Simulation summary

According to r2SCAN, a neutral vacancy on the Rh sublattice (VRh) (site 1 of 3) in Ba₂Rh₅Ge₄ in Fmmm (relative to the pure elements, supercell of 33 atoms) has a formation enthalpy of 1.8 eV. At the PBEsol level, a neutral vacancy on the Ge sublattice (VGe) (site 1 of 2) in ScGe₂TaO₈ in I-4m2 (relative to the pure elements, supercell of 24 atoms) shows a formation enthalpy of 11.4 eV. According to r2SCAN, a neutral Ca-on-Y antisite in CaY2SnN in P4/mmm (30-atom cell, from the pure elements) has a formation enthalpy of 0.0 eV. According to PBEsol, a neutral F interstitial defect (Fᵢ) in LiInRh₄O₈ in F-43m (relative to the pure elements, supercell of 28 atoms) has a formation enthalpy of -1.3 eV. According to revTPSS, a neutral Al-on-La antisite defect (AlLa) in MgLaCoAl₂ in P4/mmm (relative to the pure elements, supercell of 30 atoms) (remark: doubtful: it includes the strain energy of another functional's geometry) has a formation enthalpy of 2.7 eV. According to PBEsol, a neutral vacancy on the W sublattice (VW) in WPd₆In in P4/mmm (relative to the pure elements, supercell of 32 atoms) has a formation enthalpy of 0.1 eV. At the MS-B86bl level, a neutral In vacancy in ZnBiInS4 in Imma (28-atom cell, from the pure elements) (remark: doubtful: it includes the strain energy of another functional's geometry) shows a formation enthalpy of 3.9 eV. According to rVV10, a neutral vacancy on the S sublattice (VS) (site 2 of 3) in Mo₃S₃Se₂Te in P3m1 (relative to the pure elements, supercell of 36 atoms) has a formation enthalpy of 3.3 eV. According to LDA, a neutral Se-on-S antisite defect (SeS) (site 1 of 2) in Y₄AgSeS₂ in P2/m (relative to the pure elements, supercell of 32 atoms) (remark: doubtful: it includes the strain energy of another functional's geometry) has a formation enthalpy of 0.6 eV. At the r2SCAN level, a neutral vacancy on the Sn sublattice (VSn) (site 3 of 6) in Sn₆GeSi₅ in P3m1 (relative to the pure elements, supercell of 36 atoms) (remark: doubtful) shows a formation enthalpy of 0.7 eV. According to PET-OMat-S (machine-learned potential), a neutral vacancy on the Te sublattice (VTe) (site 4 of 7) in Cd₈SeTe₇ in R3m (relative to the pure elements, supercell of 48 atoms) has a formation enthalpy of 2.5 eV. At the optPBE-vdW level, a neutral Ni-on-Cr antisite in Cr4NiGaS8 in F-43m (28-atom cell, from the pure elements) (remark: doubtful: it includes the strain energy of another functional's geometry) shows a formation enthalpy of 1.0 eV. At the PBEsol level, a neutral Ga-on-Se antisite defect (GaSe) (site 3 of 4) in a sheet of In₇GaSe₈ (relative to the pure elements, supercell of 32 atoms) shows a formation enthalpy of 3.0 eV. According to PBEsol, a neutral vacancy on the Co sublattice (VCo) in ZrCoC in P-62m (relative to the pure elements, supercell of 27 atoms) has a formation enthalpy of 0.5 eV. According to r2SCAN, a neutral Cu vacancy (10-fold site) in CaCuO2 in Cmmm (32-atom cell, from the pure elements) has a formation enthalpy of -0.3 eV. At the r2SCAN level, a neutral H interstitial defect (Hᵢ) in ScPdCuSn in F-43m (relative to the pure elements, supercell of 32 atoms) shows a formation enthalpy of 0.6 eV. According to PBEsol, a neutral vacancy on the P sublattice (VP) (next to 4 Al) in InAl₂N₂P in Cm (relative to the pure elements, supercell of 36 atoms) (remark: doubtful) has a formation enthalpy of 3.0 eV. At the BEEF-vdW level, a neutral Cr-on-Pt antisite defect (CrPt) (site 3 of 5) in MoCrPt₁₄ in P4/mmm (relative to the pure elements, supercell of 32 atoms) (remark: doubtful: it includes the strain energy of another functional's geometry) shows a formation enthalpy of -0.6 eV. At the MACE-MPA-0 (machine-learned potential) level, a neutral C interstitial defect (Cᵢ) in Pt₅Cu in P4/mmm (supercell of 24 atoms, under platinum-rich conditions) shows a formation enthalpy of 1.8 eV. At the r2SCAN level, a neutral Cu interstitial defect (Cuᵢ) in manganese(II) fluorosulfate (MnS₂O₆F₂) in P-3 (relative to the pure elements, supercell of 33 atoms) (remark: doubtful: it includes the strain energy of another functional's geometry) shows a formation enthalpy of 2.2 eV. At the LDA level, a neutral vacancy on the Se sublattice (VSe) (site 1 of 3) in Zn₆SSe₅ in Pmm2 (relative to the pure elements, supercell of 24 atoms) (remark: doubtful: it includes the strain energy of another functional's geometry) shows a formation enthalpy of 4.1 eV. According to LDA, a neutral vacancy on the In sublattice (VIn) (next to 2 In and 10 Sn) in In₃Sn₅ in Pmmm (supercell of 32 atoms, under indium-rich conditions) (remark: doubtful) has a formation enthalpy of 0.3 eV. According to r2SCAN+SOC, a neutral S vacancy in La2Nb2O5S2 in I4/mmm (33-atom cell, from the pure elements) (remark: doubtful: it includes the strain energy of another functional's geometry) has a formation enthalpy of 4.3 eV. According to MACE-MPA-0 (machine-learned potential), neutral Sb on the Lu site in LuSb2O4Cl in P4/mmm (32-site supercell, all Δμ = 0 relative to the elemental phases) has a formation enthalpy of 7.0 eV.